| crystal | space group | system | method | remark | result |
|---|---|---|---|---|---|
| trigonal Ba3SrRu2O9 | #164 | - | HSE06 hybrid DFT | - | largest local magnetic moment (spin contribution) 2.111 μB |
| rhombohedral InTeS2 | #166 | - | BLYP | - | theoretical band-gap energy 0.00 eV |
| InGa3Se3S | - | neutral point defect V_Se (next to 3 Ga) in a sheet, cell size N_atoms = 48 | optB88-vdW | - | ionization potential 5.59 eV |
| hexagonal YAu2Al3 | #191 | point defect Sn_Al, 1 out of 18 | r2SCAN meta-GGA | - | electronic density of states near the Fermi level (within about 0.4 eV) 0.278 states/eV per atom |
| Nb2GaC MAX phase | - | point defect Al_Ga, 1 out of 8 | vdW-DF-cx | - | electronic density of states near the Fermi level (within about 0.4 eV) 0.404 states/eV per atom |
| trigonal Ni3Au2CuSn6 | #164 | - | DFT (PBEsol) | - | single-crystal elastic constant C33 176.9 GPa; single-crystal elastic constant C44 61.33 GPa; ν_VRH 0.338; longitudinal wave velocity of the polycrystalline aggregate 4.086 km s⁻¹; aggregate shear-wave velocity V_S 2.022 km s⁻¹; Debye temperature from elastic constants 255.0 K |
| orthorhombic MnFeCo3Ni3 | #47 | point defect Li_Mn, 1 out of 4 | DFT (PBEsol) | - | electronic density of states near the Fermi level (within about 0.4 eV) 1.224 states/eV per atom; near-E_F spin polarization -14.88 %; net spin magnetization integrated over the cell 39.74 μB; largest local magnetic moment (spin contribution) 2.689 μB |
| tetragonal Mg2SnSiP4 | #82 | (100) surface plane, 11.6 Å thin film | r2SCAN meta-GGA | - | specific surface energy 1.05 J m⁻² |
| TiRu4Si2Ge | Pmmm | - | DFT-LDA | doubtful: it includes the strain energy of another functional's geometry | alloy formation enthalpy from the Pmmm parent compounds TiRu4Si3 and TiRu4Ge3 10.30 meV atom⁻¹ |
| tetragonal Ti4NiAg | #123 | - | r2SCAN meta-GGA | - | single-crystal elastic constant C33 162.4 GPa; single-crystal elastic constant C44 76.95 GPa; ν_VRH 0.317; longitudinal wave velocity of the polycrystalline aggregate 5.764 km s⁻¹; aggregate shear-wave velocity V_S 2.986 km s⁻¹; Debye temperature from elastic constants 396.8 K |
| monoclinic Ge5Te6 | #12 | point defect Sb_Ge (site 2 of 3), 1 out of 15 | r²SCAN+rVV10 | - | a 7.062 angstrom; unit cell dimension b 4.080 angstrom; c lattice constant 21.20 angstrom; avg. dopant–NN distance (6 neighbors) 3.015 angstrom; ΔV_atom/V_atom 1.777 % |
| rhombohedral AlPSe3 | #146 | isolated sheet, 1 monolayer | r²SCAN+D3(BJ) | doubtful | electron effective mass m* 0.24 m_0 |